First-principles data

1:2 ordered perovskite barium cobalt niobate, (0001) slab, terminated by a half-occupied layer of Co over BaO₃ by r2SCAN+U → E_surf 1.1 J/m2
gurimite (barium orthovanadate), (0001) slab, terminated by Ba over 3 O by r²SCAN → directionally averaged tensile surface stress 0.7 N/m